According to binary-encounter-Bethe (BEB) theory on G0W0 levels//ωB97X-D3(BJ), gaseous MoOBr4 (name: tetrabromooxomolybdenum) (remark: not checked against measurements) has a total electron-impact ionization cross section Q<sub>ion</sub>(70 eV) of 23.0 Å², a total electron-impact ionization cross section Q<sub>ion</sub>(100 eV) of 21.8 Å², a total electron-impact ionization cross section Q<sub>ion</sub>(200 eV) of 16.7 Å², a total electron-impact ionization cross section Q<sub>ion</sub>(500 eV) of 9.51 Å² and a total electron-impact ionization cross section Q<sub>ion</sub>(1000 eV) of 5.70 Å². According to HSE06 on r2SCAN geometries, a primary knock-on gallium atom in cubic gallium antimonide (space group F-43m, #216) (PKA coordinated by 4 Sb, 144-atom supercell, 0 K, recoil direction [-1 -0.72 0.65], 11° from the direction to a bonded neighbor, impact parameter 0.5 Å with the Sb atom 2.6 Å ahead, single trajectory, PKA energy 15.7 eV) (remark: not checked against measurements) has an excess energy of the relaxed damaged cell over the undamaged cell of 6.36 eV. At the r2SCAN with HSE06 band edges level, a substitutional rhenium impurity at the yttrium site in trigonal yttrium oxyfluoride (under the most favourable growth conditions for the dopant, Δμ_Re = 0 eV and Δμ_Y = -6.21 eV relative to the elemental phases) (remark: an unsure finite-size correction; not checked against measurements) shows a defect formation energy ΔH<sub>D</sub>,q (q = +4, E<sub>F</sub> = E<sub>V</sub>) of -6.76 eV and a defect formation energy ΔH<sub>D</sub>,q (q = -4, E<sub>F</sub> = E<sub>V</sub>) of 25.27 eV. At the PBEsol on r2SCAN geometries level, an extra Rh atom in amorphous SiOₓ with x = 1.5 (mean of per-cell minimum-energy sites) (remark: not checked against measurements; the glass is a bond-switching model) shows a transition level ε(+1/0) measured from the VBM of 1.14 eV and an acceptor ionization energy (0/-1) of 1.37 eV. At the LAK ΔSCF on r2SCAN geometries level, an O atom (bonded to 1 Si at 1.66 Å and 3 W at 2.12 to 2.34 Å; 2.8 Å from the defect's centre; 1.5 Å outside the electrode's outer plane) at interstitial O (1.2 Å outside the electrode's outer plane) in a stack of amorphous SiO<sub>2</sub> layer between (110)-oriented tungsten electrodes with an additional 1.8 oxygen atoms per square nanometre (remark: atoms' shifts narrowly missed their lab check; one small model of the interface; the stack has a lower, rebuilt form; the oxide's binding energies are probably too high) shows a Fermi-level-referenced O 1s binding energy (calibrated with one measured line) of 531.89 eV. At the HSE level, a substitutional iron impurity at the lanthanum site in hexagonal lanthanum oxide (total magnetic moment 5 μB for q = 0 and 4 μB for q = -1) (remark: the carrier changes its orbital on the way; one vibration describes it poorly; the host also self-traps holes; such barriers missed their lab check, and real ones can be far lower) shows a classical activation energy for hole capture at charge -1, from the CC diagram of 0.87 eV and a Marcus hole-capture barrier, q = -1 of 0.38 eV. At the binary-encounter-Bethe (BEB) theory on G0W0 levels//ωB97X-D3(BJ) level, gaseous FeCpCl (name: chloro(cyclopentadienyl)iron) (remark: not checked against measurements) shows a maximum total electron-impact ionization cross section of 18.3 Å² and an electron energy at which the ionization cross section peaks of 78 eV. At the r²SCAN level, Ni at the coincidence-type interphase boundary between (111)-oriented Cu and (0001)-oriented, Ta-terminated trigonal Ta<sub>2</sub>N (substituting at the Cu site of greatest compression, areal density one solute per 0.72 nm², 13:9 cell matching, rotation angle 13.9°, Ta<sub>2</sub>N in-plane strains of -1.2% and -1.2%) (remark: not checked against measurements; an idealized interface, with no sites tried inside the Ta2N) shows an E<sub>seg</sub> relative to a substitutional site in bulk Cu (negative if bound) of -0.13 eV. According to LDA on r2SCAN+rVV10 geometries, a free-standing (001) film of 6 cation layers cut from polar orthorhombic (Pca21) ZrO2 (polar axis c, 1×2 cell, with 2 × (OH⁻ added on the positive face and H⁺ added on the negative face), doped with 2 La for Zr and 1 O vacancy per 53 Å² cell, dopants in the middle layers) (remark: not checked against measurements; the doped film is only metastable; includes a rearrangement of a face) has a solution energy (hexagonal La<sub>2</sub>O<sub>3</sub> consumed, monoclinic ZrO<sub>2</sub> formed) of -0.036 eV per La. At the DD-PBE0 level, fluorine substituting for oxygen in amorphous InGaZnO<sub>4</sub> with a low density of 5.24 g/cm³ (on a fourfold-coordinated O site with Zn (1.99, 2.00 Å) and In (2.05, 2.16 Å) neighbors in the defect-free host) (remark: a learned potential made the glass; not checked against measurements; one site in one model; includes a lasting rearrangement of the glass) shows a Fermi level, counted upwards from the conduction band minimum, at which the ion takes two electrons and parts into a neutral O vacancy and a distant ion (charge +1) of 0.05 eV. According to r2SCAN+rVV10, antipolar Pbca-ZrO<sub>2</sub> with 3.12% of the host cations replaced by lanthanum and 3.12% by vanadium (fully relaxed Zr<sub>30</sub>LaVO<sub>64</sub> supercell, one special quasi-random structure) (remark: not checked against measurements) has a smallest of the three pseudocubic lattice parameters of 5.042 angstrom, an intermediate pseudocubic lattice parameter of 5.095 angstrom and a longest pseudocubic lattice parameter of 5.265 angstrom. At the DD-RSH-CAM level, Bi on Se's site in monoclinic As2Se3 (space group P21/c) (on the 4e site with 2 As neighbours at a mean 2.45 Å) shows a nearest-neighbour Bi–Se distance, charge state +3 of 2.79 angstrom, a bismuth displacement from the lattice site in the +3 charge state of 1.04 angstrom, a nearest-neighbour Bi–As distance, charge state +1 of 2.82 angstrom, a bismuth displacement from the lattice site in the +1 charge state of 0.69 angstrom, a nearest-neighbour Bi–As distance, charge state 0 of 2.77 angstrom and a bismuth displacement from the lattice site in the 0 charge state of 0.43 angstrom.